monoclinic In5NP2As2 (Cm), neutral In vacancy (VIn) (site 3 of 5), 30-atom cell
functional: PBEsol
theoretical energy of the lowest unoccupied state relative to the highest occupied state: 0.000 eV